DFT results

With PET-MAD (a learned potential), we obtain for the ruthenium (101̄2) grain boundary containing interstitial sulfur (site 1) and interstitial carbon (site 3) a segregation energy per defect of -0.651 eV and an excess volume of 1.01 Å. With PET-MAD (a learned potential), we obtain for H hopping along O-Si⁴⁺-O at a thick Si(001)/SiO2 interface, model A (around 1: Si-O-Si 119° and 150°) at -1.5% strain a formation energy (reference: atom in c-Si) of -0.188 eV and a migration energy of 0.983 eV. With the mean of r2SCAN and BEEF-vdW, we obtain for oxygen on a monolayer of Co on Co on Ni(111) an E_ads(O) at 1/4 ML of -2.57 eV, an adsorbate-induced work function change at 1/4 ML of 0.63 eV and an energy change on swapping the surface and subsurface layers under oxygen of 0.00 eV per atom. Calculations on oxygen on the (111) face of copper with the mean of r2SCAN and BEEF-vdW yield an E_ads(O) at 1/4 ML of -1.55 eV, an oxygen adsorption energy for the coverage step from 1/4 to 1/2 ML of -0.223 eV, a differential O chemisorption energy (1/2 → 1 ML) of 1.20 eV, an adsorbate-induced work function change at 1/4 ML of 0.98 eV, a perpendicular stretch frequency ν_⊥ of O adatoms at 1/4 ML of 461 1/cm and an energy change on swapping the surface and subsurface layers under oxygen of 0.00 eV per atom. Calculations on O on W/W/Mo(110) (ε = +2%) with PET-MAD (a learned potential) yield an E_ads(O) at 1/4 ML of -4.89 eV, an oxygen adsorption energy for the coverage step from 1/4 to 1/2 ML of -5.01 eV, a differential O chemisorption energy (1/2 → 1 ML) of -4.42 eV and a perpendicular stretch frequency ν_⊥ of O adatoms at 1/4 ML of 489 1/cm. With PET-MAD (a learned potential), we obtain for Te hopping along O-Si⁴⁺-O in amorphous SiO2 with an oxygen vacancy (around 105: Si-O-Si 144° and 167°) at -1.0% strain a formation energy (reference: atom in c-Si) of 2.30 eV and an energy after the jump minus energy before of -0.259 eV. Calculations on O/Fe(1 ML)/Au(111) (ε = +2%) with PET-MAD (a learned potential) yield an E_ads(O) at 1/4 ML of -7.31 eV, an oxygen adsorption energy for the coverage step from 1/4 to 1/2 ML of -4.53 eV, a differential O chemisorption energy (1/2 → 1 ML) of -5.00 eV and a perpendicular stretch frequency ν_⊥ of O adatoms at 1/4 ML of 610 1/cm. With r2SCAN (CP2K, on a learned potential's structure), we obtain for the silicon jump from O past Si⁴⁺ to the NH that replaces O, around site 19 in model A of the Si(001)–SiO₂ interface (Si–O–Si bond angles 144° and 155°) a formation energy (reference: atom in c-Si) of 2.68 eV and an energy after the jump minus energy before of 0.729 eV. Calculations on P_Si at the a-Ti₀.₃₃(Si,Ge)0.67/Si₀.₅Ge₀.₅ contact (sample 4, plane 1, site 3, neighbors: 2 Ti, 2 Ge, 2 Si) with r2SCAN (VASP, relaxed, force limit: 0.01) yield a segregation energy relative to the bulk of -0.52 eV, an n-SBH change of -0.049 eV and a V_doped − V_undoped of -2.31 Å³. Calculations on phosphorus incorporated in the film on the silicon site surrounded by 8 titanium and 1 silicon atoms (site 11) in sample 14 of silicon contacted with amorphous Ti₀.₅₀Si₀.₅₀ with PET-MAD (a learned potential, unrelaxed) yield a segregation energy relative to the bulk of -0.701 eV. Calculations on a Σ11(113) GB in Ir with substitutional Si at the compressed site with r2SCAN (our DFT code, on a learned potential's structure, coarse mesh) yield a segregation energy per defect of -0.36 eV and an interfacial energy of the grain boundary of 0.169 J/m². Calculations on a Σ5 (310) CSL boundary in Mo with S-for-Mo substitution at the large-volume site with LDA (SIESTA, unrelaxed, minimal basis) yield a specific GB resistivity γ of 0.6809 fΩ m².